DFT results

isotropic Eliashberg theory in PBEsol gives La2CuSb2 (space group P-4m2) a superconducting critical temperature Tc from the isotropic Eliashberg equations of 0.0 K. r²SCAN gives CaRe2P2 (space group I4/mmm) a volume of 17 Å^3/atom. r²SCAN gives Zr4ON4 (space group I4/m) a mass density of 6.27 g/cm^3, an energy above the lowest-energy combination of other phases of 77 meV/atom, an E_coh of 7.09 eV/atom and a DOS(EF) of 0.22 per eV per atom. r²SCAN with independent particles and HSE06's gap, where absorption reaches 1 per μm gives Sr2SnTe3 (space group Imm2) (gap: HSE06, wavelength: 589, thickness: 500) an E(α = 1 μm⁻¹) of 1.26 eV. r²SCAN predicts that Ba2(CN2)F2 (space group Fmm2) has a calculated band-gap energy of 3.0 eV. r²SCAN gives PdTl2 (space group I4/mcm) a mass density of 12.66 g/cm^3, an energy above the lowest-energy combination of other phases of 3 meV/atom, an E_coh of 2.92 eV/atom and a DOS(EF) of 0.40 per eV per atom. r²SCAN gives CsTlCl2 (space group Fm-3m) an ε∞ (r2SCAN) of 3.70. HSE gives Zn2Ga2Te3Cl4 (space group P1) a calculated smallest direct band-gap energy Eg,dir of 3.57 eV. GGA-PBEsol gives Nd2BiN (space group P4/nmm) an αK_T (PBEsol, 300 K) of 1.84 MPa/K. GGA-PBE predicts that LiTi2Si2 (space group Immm) has a ΔEf of -0.5 eV/atom. r²SCAN gives CaZn3O4 (space group Pm) a ΔEf of -1.9 eV/atom. r²SCAN+rVV10 predicts that La2Os2I (space group P6_3/mmc) has a spin polarization P of the electric current (P < 0 for minority spin) of 0.0 %, an rms electron velocity at the Fermi level of 1.91 10⁵ m/s, a minimum plasma frequency over all directions of 1.36 eV, a resistivity scaling figure of merit ρ0 × λ of 23.9 10⁻¹⁶ Ω m², a resistivity–mean free path product along the most favorable axis of 19.3 10⁻¹⁶ Ω m² and a resistivity times electron mean free path along the axis where the product is largest of 45.7 10⁻¹⁶ Ω m². GW (G₀W₀@r²SCAN) gives CsNa2BAs2 (space group I4/mmm) (start: r²SCAN) a calculated band-gap energy of 3.1 eV. r²SCAN gives K3Sc2V3O12 (space group Ia-3d) a magnetic moment of 0.0 μ_B/atom. GGA-PBEsol gives LiLa2SbO6 (space group R-3) (remark: without LO-TO splitting) an ω_max(Γ) of 664 1/cm. Boltzmann equation in PET-MAD (on a structure that the potential relaxed and DFT didn't) predicts that NiHfS2 (space group P6_3mc) (temperature: 300) has a MFP below which phonons contribute 50% of κ_lat at 300 K (ML potential, BTE) of 85.1 nm. r²SCAN predicts that LaLuSe3 (space group Pnma) has a magnetic moment of 0.0 μ_B/atom. r²SCAN+rVV10 predicts that AlSiS3 (space group C2/m) has a magnetic moment of 0.0 μ_B/atom. HSE predicts that RbBeAs (space group C2/m) has a calculated band-gap energy of 2.1 eV. r²SCAN gives Ag3Ir(CN)6 (space group Im-3m) a mass density of 2.01 g/cm^3, an energy above the lowest-energy combination of other phases of 332 meV/atom and an E_coh of 5.31 eV/atom. r²SCAN predicts that Li5SrIr2 (space group P4/mmm) has a ΔEf of 0.0 eV/atom. anisotropic Eliashberg theory in r²SCAN gives Ag5Ge (space group R32) a Tc (anisotropic Eliashberg, r2SCAN) of 1.3 K. r²SCAN gives Mg2PtSi (space group P6_3/mmc) an α_sol (flat surface) of 52 %, a plasmonic FOM (−Re ε/Im ε) at 633 nm of 0.00, a reflectance at 633 nm of 48 %, a daylight transmittance at a film thickness of 10 nm of 26 %, a variation of reflectance R with polarisation at 633 nm of 8 points and a mean interband contribution to Im ε between 800 and 2500 nm of 8.4. r²SCAN predicts that Nb4NiP (space group P4/nbm) has a mass density of 8.18 g/cm^3, an E_coh of 6.23 eV/atom and a DOS(EF) of 0.751 per eV per atom.